Computed values

MACE-MPA-0 (machine-learned potential) gives PtAg$_3$ intermetallic (Pm-3m) (+1% uniaxial strain parallel to [001]) an average volume per atom of 17.3 Å³/atom.